DFT results

ordered Ag₃Ta₀.₅Nb₀.₅S₄ (P4̄m2, #115) by r2SCAN+rVV10 → splitting of the top two valence bands 0.00 eV
CsRb₂YBr₆ (P2₁/c, #14) by r2SCAN+rVV10 → splitting of the top two valence bands 0.00 eV
BiZnO₃ (R3, #146) by r2SCAN → splitting of the top two valence bands 0.93 eV
C₁₈H₃₀N₁₂NiO₈S₆ (P1̄, #2) by r2SCAN+rVV10 → splitting of the top two valence bands 0.01 eV